Formula & Space group & System & Theory & Remark & Result \\
\hline
hafnium copper silicide HfCuSi & Pnma, orthorhombic & at the r2SCAN equilibrium geometry, lattice constants ordered b < a < c & HSE06 & - & resistivity–mean free path product for transport along a, constant-λ approximation 14.2 ×10⁻¹⁶ Ω m²; ρ₀λ product along b (constant mean free path approximation) 21.5 ×10⁻¹⁶ Ω m²; resistivity–mean free path product for transport along c, constant-λ approximation 24.1 ×10⁻¹⁶ Ω m²; ρλ (constant λ, from direction-averaged σ) 18.9 ×10⁻¹⁶ Ω m² \\
single gas-phase pair of neutral He and Zr atoms & - & unrestricted formalism, lowest electronic state obtained & scalar-relativistic r2SCAN & - & N↑ − N↓ at 1.3 Å separation 4; N↑ − N↓ at 1.4 Å separation 4; N↑ − N↓ at 1.5 Å separation 4; N↑ − N↓ at 1.6 Å separation 4; N↑ − N↓ at 1.8 Å separation 4; N↑ − N↓ at 2 Å separation 4 \\
polar-oriented GaN with Si$_{3}$N$_{4}$ overlayers & - & N atom (bonded to 2 Si at 1.74 to 1.78 Å and 1 Ga at 1.83 Å; 3.0 Å from the defect's centre; 1.1 Å into the amorphous Si3N4 from the interface at the Ga face (0001) of GaN) at an N vacancy (charge +3; 1.4 Å into the GaN from the interface at the Ga face (0001) of GaN) in a stack & PBEsol ΔSCF on HSE06 geometries & atoms' shifts narrowly missed their lab check; one small model of the interface & ΔBE (N 1s, same atom, with defect minus without) 1.32 eV; contribution of initial-state effects to the nitrogen 1s XPS shift compared with the same atom without the defect 1.63 eV; N 1s chemical shift due to final-state effects, relative to the same atom in the defect-free system -0.31 eV \\
methylated amorphous SiO2 (a model of SiOCH), with 2.8 Si-CH3 and 1.4 OH per nm² & - & RuO4 adsorbed on a full inhibitor layer of acetic acid (bound by AcOH + OH* → C2H3O2* + H2O; 0.7 per nm²), 1.45 nm² cell & transition-state theory on rev-vdW-DF2//r2SCAN+rVV10 & not checked against measurements; one patch of a glass that a learned potential made; the slab may have a lower form; with estimated vibrations & Arrhenius desorption activation energy of the intact molecule at 250 °C 0.35 eV; log10 of the molecular desorption rate constant in s⁻¹ at 150 °C 11.3; log10 of the molecular desorption rate constant in s⁻¹ at 250 °C 12.1; log10 of the molecular desorption rate constant in s⁻¹ at 350 °C 12.6 \\
gas-phase dissociative electron attachment e⁻ + SiPh → Si⁻ + Ph & - & - & B2GP-PLYP-D3(BJ)//ωB97X-D3(BJ) & not checked against measurements & thermochemical threshold E$_{th}$(0 K) 2.35 eV \\
reaction TaCp(CO)4(g) + 4 SiH3Cl(g) → TaSi2(s) + 2 SiH2Cl2(g) + 5/2 C2H4(g) + 4 CO(g) + 3/2 H2(g) & - & - & ωB97M-V with measured sublimation enthalpies and rev-vdW-DF2's formation energy of the solid & this method missed its lab check & 298 K reaction enthalpy 0.10 eV \\
aqueous cleavage of the Si-O bond of SiF3-OGe(OH)3 (a cluster model of SiGe's oxide) by water (helped by H3PO4) & - & 3 additional explicit water molecules, 1 M etchant, associative mechanism & ωB97M-V/SMD//B3LYP-D4 & this method missed its lab check & free energy of adduct intermediate IM3 with respect to the isolated reactants at 25 °C 26.0 kJ mol⁻¹; G(TS4) − G(separated reactants) for H transfer at 25 °C 34.4 kJ mol⁻¹; ΔG for forming the fourth intermediate, an adduct, from the isolated reactants at 25 °C 19.2 kJ mol⁻¹; Gibbs free energy of the fifth intermediate (adduct) relative to the separated reactants at 25 °C 34.3 kJ mol⁻¹; relative Gibbs energy of the post-reaction complex (25 °C, separated reactants as zero) 35.1 kJ mol⁻¹ \\
the reaction CH2C(C)CH* → CH2C(C)C* + H* on Ru(0001) & - & - & harmonic transition-state theory on r2SCAN+rVV10//rev-vdW-DF2 & the same calculation in rev-vdW-DF2 missed its lab check on barriers & log10 of the rate constant of the forward reaction in s⁻¹ at 200 °C 6.9; log10 of the rate constant of the forward reaction in s⁻¹ at 300 °C 8.0; log10 of the rate constant of the forward reaction in s⁻¹ at 400 °C 8.8; log10 of the site-normalized backward rate constant in s⁻¹ at unit coverages, 300 °C 8.1 \\